First-principles data

According to GGA-PBEsol, ScAuGaAl4 (#123) has a lowest ω_opt(Γ) (< 0 if imaginary) of 83.76 1/cm, a 300 K lattice-scattering resistivity in the basal plane of 24.23 μΩ-cm, an e-ph resistivity at 300 K (I ∥ c) of 37.43 μΩ-cm, a λep of 0.721 and an electron mean free path λ (300 K) of 5.883 nm.